{"compound": "COOH adsorbed on Mo(321) precovered with 1.2 PhEt per nm²", "system": "1.67 nm² cell, PhEt: ethylbenzene", "method": "optB88-vdW//rev-vdW-DF2", "remark": "the same calculation in rev-vdW-DF2 missed its lab check on clean surfaces", "formation energy relative to H2O(g), CH4(g) and H2(g) [eV]": 0.24}